Computed values

Q: What does DD-RSH-CAM give for the point defect S_O in cubic La2O3 in Ia-3, cubic?
A: The nearest-neighbour distance dNN of S (neighbour: La), charge -1 is 2.66 Å and the S displacement from the ideal lattice site, charge state -1 is 0.49 Å.